Simulation summary

Crystal & Case & Functional & Remark & Result \\
\hline
aqueous cleavage of the Si-Cl bond of Si(OSiH3)2(OH)-Cl (a cluster model of SiO2 with leftover Cl) by F⁻ & 3 further explicit waters, etchant at 1 mol/L, associative path & ωB97M-V/C-PCM//B3LYP-D4 & this method missed its lab check & Gibbs energy of the reactant complex relative to the separated reactants (25 °C) 18.3 kJ/mol; Gibbs energy of the first transition state relative to the separated reactants (Si-F forms, 25 °C) 19.3 kJ/mol; Gibbs energy of the intermediate relative to the separated reactants (adduct, 25 °C) -21.1 kJ/mol; Gibbs energy of the second transition state relative to the separated reactants (Si-Cl breaks, 25 °C) -17.6 kJ/mol; Gibbs energy of the product complex relative to the separated reactants (25 °C) -66.3 kJ/mol \\
breaking of the Si-Ge bond in a cluster model of SiGe, SiH(GeH$_{3}$)(SiH$_{3}$)-GeH$_{3}$, on reaction with HF in the aqueous phase & 3 further explicit waters, etchant at 1 mol/L, associative path & LC-ωPBE-D3(BJ)/SMD//B3LYP-D4 & this method missed its lab check & Gibbs energy of the reactant complex relative to the separated reactants (25 °C) 26.2 kJ/mol; Gibbs energy of the first intermediate relative to the separated reactants (adduct, 25 °C) 89.0 kJ/mol; Gibbs energy of the second transition state relative to the separated reactants (Si-Ge breaks, 25 °C) 121.7 kJ/mol; Gibbs energy of the second intermediate relative to the separated reactants (with the bond broken and a new group on the center, 25 °C) 116.3 kJ/mol; Gibbs energy of the product complex relative to the separated reactants (25 °C) -13.5 kJ/mol \\
breaking of the Mo-O bond in a cluster model of MoO$_{3}$, MoO$_{2}$(OH)-OMoO$_{2}$OH, on reaction with H$_{2}$SO$_{4}$ in the aqueous phase & 3 further explicit waters, etchant at 1 mol/L, its parts already together, a path on which the metal first binds the new group & ωB97M-V/C-PCM//B3LYP-D4 & this method missed its lab check; includes the metal's uptake of water; the metal may hold too few waters; forms with a further bridge, which can be much lower, were left out & Gibbs energy of the reactant complex relative to the separated reactants (25 °C) 23.2 kJ/mol; Gibbs energy of the first transition state relative to the separated reactants (Mo-O forms, 25 °C) 61.5 kJ/mol; Gibbs energy of the intermediate relative to the separated reactants (with the bond whole and a new group other than water on the metal, 25 °C) -30.8 kJ/mol; Gibbs energy of the product complex relative to the separated reactants (25 °C) 42.1 kJ/mol \\
the aqueous cleavage of the Si-H bond of SiHF2-H by HF & 3 further explicit waters, etchant at 1 mol/L, associative path & ωB97M-V/SMD//B3LYP-D4 & this method missed its lab check & Gibbs energy of the reactant complex relative to the separated reactants (25 °C) 24.3 kJ/mol; Gibbs energy of the first transition state relative to the separated reactants (Si-F forms and 2 H transfers, 25 °C) 26.7 kJ/mol; Gibbs energy of the intermediate relative to the separated reactants (adduct, 25 °C) 7.8 kJ/mol; Gibbs energy of the second transition state relative to the separated reactants (Si-H breaks and H transfer, 25 °C) 55.8 kJ/mol; Gibbs energy of the product complex relative to the separated reactants (25 °C) -78.9 kJ/mol \\
Si(GeH$_{3}$)(SiH$_{3}$)(OH)-SiH$_{3}$ + HF reaction in water (Si-Si cleavage, SiGe cluster model) & 3 further explicit waters, etchant at 1 mol/L, associative path & PBE0-D3(BJ)/SMD//B3LYP-D4 & this method missed its lab check & Gibbs energy of the reactant complex relative to the separated reactants (25 °C) 15.0 kJ/mol; Gibbs energy of the first transition state relative to the separated reactants (Si-F forms and 2 H transfers, 25 °C) 56.1 kJ/mol; Gibbs energy of the intermediate relative to the separated reactants (adduct, 25 °C) 49.8 kJ/mol; Gibbs energy of the second transition state relative to the separated reactants (Si-Si breaks and 2 H transfers, 25 °C) 94.7 kJ/mol; Gibbs energy of the product complex relative to the separated reactants (25 °C) -63.4 kJ/mol \\
aqueous-phase Ge–H bond breaking by the OH⁻ ion in GeH(GeH$_{3}$)$_{2}$-H (a molecular model of germanium) & 4 further explicit waters, etchant at 1 mol/L, direct path with no adduct & ωB97M-V/C-PCM//B3LYP-D4 & this method missed its lab check & Gibbs energy of the reactant complex relative to the separated reactants (25 °C) 40.7 kJ/mol; Gibbs energy of the intermediate relative to the separated reactants (with the bond broken and a new group on the center, 25 °C) 120.4 kJ/mol; Gibbs energy of the second transition state relative to the separated reactants (H transfer, 25 °C) 126.6 kJ/mol; Gibbs energy of the product complex relative to the separated reactants (25 °C) 24.7 kJ/mol \\
the aqueous cleavage of the Si-H bond of SiH(GeH3)F-H (a cluster model of SiGe) by water & 3 further explicit waters, in pure water, associative path & DLPNO-CCSD(T)/CBS//B3LYP-D4 plus ωB97M-V/SMD solvation & this method missed its lab check & Gibbs energy of the reactant complex relative to the separated reactants (25 °C) 24.3 kJ/mol; Gibbs energy of the first transition state relative to the separated reactants (Si-O forms and 2 H transfers, 25 °C) 82.3 kJ/mol; Gibbs energy of the intermediate relative to the separated reactants (adduct, 25 °C) 80.5 kJ/mol; Gibbs energy of the second transition state relative to the separated reactants (Si-H breaks and H transfer, 25 °C) 86.8 kJ/mol; Gibbs energy of the product complex relative to the separated reactants (25 °C) -61.1 kJ/mol \\
aqueous oxidation of the Si-Si bond of SiH2(OH)-SiH2CH3 (a cluster model of carbon-doped silicon) by H2O2 & 3 further explicit waters, etchant at 1 mol/L, multistep oxidation & DLPNO-CCSD(T)/CBS//B3LYP-D4 plus ωB97M-V/SMD solvation & this method missed its lab check & Gibbs energy of the reactant complex relative to the separated reactants (25 °C) 28.4 kJ/mol; Gibbs energy of the first transition state relative to the separated reactants (Si-O forms and 2 H transfers, 25 °C) 98.0 kJ/mol; Gibbs energy of the intermediate relative to the separated reactants (adduct, 25 °C) 95.6 kJ/mol; Gibbs energy of the second transition state relative to the separated reactants (Si-O forms, Si-Si breaks, O-O breaks and H transfer, 25 °C) 114.8 kJ/mol; Gibbs energy of the product complex relative to the separated reactants (25 °C) -533.5 kJ/mol \\
aqueous reaction in which H$_{2}$O$_{2}$ oxidizes the silicon–silicon bond of Si(OH)F-Si on an edge of the hydrogen-capped ten-silicon cage representing the silicon (100) face & 3 further explicit waters, etchant at 1 mol/L, multistep oxidation & LC-ωPBE-D3(BJ)/SMD//B3LYP-D4 & this method missed its lab check & Gibbs energy of the reactant complex relative to the separated reactants (25 °C) 23.7 kJ/mol; Gibbs energy of the intermediate relative to the separated reactants (adduct, 25 °C) 48.1 kJ/mol; Gibbs energy of the second transition state relative to the separated reactants (Si-O forms, Si-Si breaks, O-O breaks and H transfer, 25 °C) 87.8 kJ/mol; Gibbs energy of the product complex relative to the separated reactants (25 °C) -497.5 kJ/mol \\
aqueous cleavage of the In-O bond of In(OH)2(H2O)-OGa(OH)2(H2O) (a cluster model of an oxide of In, Ga, Zn or Sn, such as IGZO or ITO) by H3PO4 & 3 further explicit waters, etchant at 1 mol/L, a path on which the metal first binds the new group & PBE0-D3(BJ)/SMD//B3LYP-D4 & this method missed its lab check; includes the metal's uptake of water; the metal may hold too few waters; forms with a further bridge, which can be much lower, were left out & Gibbs energy of the reactant complex relative to the separated reactants (25 °C) -80.7 kJ/mol; Gibbs energy of the first transition state relative to the separated reactants (In-O forms, 25 °C) -48.9 kJ/mol; Gibbs energy of the first intermediate relative to the separated reactants (with the bond whole and a new group other than water on the metal, 25 °C) -64.9 kJ/mol; Gibbs energy of the second transition state relative to the separated reactants (2 H transfers, 25 °C) -64.6 kJ/mol; Gibbs energy of the second intermediate relative to the separated reactants (with the bond whole and a new group other than water on the metal, 25 °C) -89.3 kJ/mol; Gibbs energy of the third transition state relative to the separated reactants (In-O breaks, 25 °C) -50.0 kJ/mol \\
breaking of the Si-Ge bond in a cluster model of SiGe, SiH(GeH$_{3}$)(OH)-GeH$_{3}$, on reaction with HF in the aqueous phase & 3 further explicit waters, etchant at 1 mol/L, associative path & ωB97M-V/SMD//B3LYP-D4 & this method missed its lab check & Gibbs energy of the reactant complex relative to the separated reactants (25 °C) 16.3 kJ/mol; Gibbs energy of the first transition state relative to the separated reactants (Si-F forms and 2 H transfers, 25 °C) 55.6 kJ/mol; Gibbs energy of the first intermediate relative to the separated reactants (adduct, 25 °C) 53.7 kJ/mol; Gibbs energy of the second transition state relative to the separated reactants (Si-Ge breaks, 25 °C) 64.8 kJ/mol; Gibbs energy of the second intermediate relative to the separated reactants (with the bond broken and a new group on the center, 25 °C) 52.8 kJ/mol; Gibbs energy of the product complex relative to the separated reactants (25 °C) -82.6 kJ/mol \\
breaking of the Si-N bond in a cluster model of SiCN, Si(NH$_{2}$)$_{3}$-NHCH$_{3}$, on reaction with H$_{3}$PO$_{4}$ in the aqueous phase & 3 further explicit waters, etchant at 1 mol/L, associative path & PBE0-D3(BJ)/SMD//B3LYP-D4 & this method missed its lab check & Gibbs energy of the reactant complex relative to the separated reactants (25 °C) -39.0 kJ/mol; Gibbs energy of the first transition state relative to the separated reactants (Si-O forms and H transfer, 25 °C) -12.3 kJ/mol; Gibbs energy of the first intermediate relative to the separated reactants (adduct, 25 °C) -96.4 kJ/mol; Gibbs energy of the second transition state relative to the separated reactants (H transfer, 25 °C) -73.4 kJ/mol; Gibbs energy of the second intermediate relative to the separated reactants (adduct, 25 °C) -78.8 kJ/mol; Gibbs energy of the third transition state relative to the separated reactants (Si-O forms, 25 °C) -55.5 kJ/mol \\